Computed values

rev-vdW-DF2 gives the reaction Ru(acac)2(CO)2(g) + SiH3N(CH3)2(g) → RuSi(s) + 4/5 CH2CCCCH2(g) + CH3NCH2(g) + 2 CH3CHO(g) + 4 CO(g) + 17/5 H2(g) (acac: acetylacetonate) (remark: this method missed its lab check, putting depositions too far uphill) an electronic contribution to the reaction energy of 9.11 eV, a ΔrG at 200 °C, pi = 1 bar for every gas of 1.45 eV, a ΔrG at 300 °C, pi = 1 bar for every gas of 0.08 eV and a ΔrG at 400 °C, pi = 1 bar for every gas of -1.28 eV. RPBE on r²SCAN geometries predicts that Mg on Ta's site at the coherent twin boundary on (112) in Ta [Im-3m] (after sliding sideways from the ideal structure) (remark: not checked against measurements; the reference site may not be converged) has an E_seg at the site nearest the fault plane, negative for binding of -0.086 eV. ωB97M-V/SMD//B3LYP-D4 with 12 explicit outer waters predicts that the acid dissociation equilibrium [In(NH3)3(H2O)3]³⁺ ⇌ [In(NH3)3(OH)(H2O)2]²⁺ + H⁺ in water (remark: this method missed its lab check; the method's mean absolute error on like measurements is 1.6 log units) has a pKa value at 25 °C of 3.5 and a standard Gibbs free energy of reaction at 25 °C of 19.9 kJ mol⁻¹. BEEF-vdW on rescaled rev-vdW-DF2 geometries gives subsurface interstitial N under the Si-terminated MnP-type RhSi(011) surface (axes b < a < c, 1.3 N atoms/nm², most stable site 2.15 to 4.3 Å deep) (remark: the same calculation in rev-vdW-DF2 missed its lab check on pure metals; a whole plane shifted sideways, so it may depend on the slab's size) a formation energy of absorbed N from gas-phase NH3 with 3/2 H2(g) as by-product (negative means exothermic) of 3.21 eV and an energy with respect to surface-adsorbed N of 1.59 eV. LAK on r²SCAN geometries predicts that an O atom (bonded to 2 Ga and 1 Zn; to 3 Ga and 1 Zn without the defect; 3.19 Å from the defect) at an O vacancy (charge 0; the missing O was bonded to 2 Ga and 2 Zn; nearest metals Zn at 1.6 Å, Ga at 1.6 Å, Zn at 2.2 Å, Ga at 2.3 Å and Ga at 3.2 Å) in amorphous Ga-Zn oxide (Ga:Zn = 5:1) (remark: such values missed their lab check; a learned potential made the glass) has a ¹⁷O quadrupolar coupling constant C_Q of 4.90 MHz. r²SCAN on r²SCAN+rVV10 geometries gives an isolated slab with 5 metal-atom layers built from bulk ferroelectric Pca21 HfO2 in the (111) orientation (polar axis c, with 4 HF taken up on each face per 45 Å² cell) (remark: not checked against measurements) a parent-crystal ΔE vs. bulk monoclinic (P21/c) of 61.7 meV per cation. r²SCAN gives interstitial fluorine in amorphous indium zinc oxide (In:Zn = 1:2) (charge -1, as a fluoride ion, with F bonded to Zn at 2.03 Å, In at 2.33 Å, In at 2.36 Å) (remark: a learned potential made the glass) a highest harmonic LVM wavenumber of the defect in a rigid host of 382 cm^-1 and a Bader charge q_Bader of that F of -0.82 e. RPBE//rev-vdW-DF2 gives H2* + F* → HF* + H* on Mo(110) (10.7 F/nm² precoverage) (1.12 nm² cell) (remark: an adsorbed state may be short-lived; the layer rearranges into a higher form than its reference, and a lower one may exist; the layer has a lower arrangement that the search missed) a reaction barrier referenced to the separately adsorbed reactants of 1.09 eV.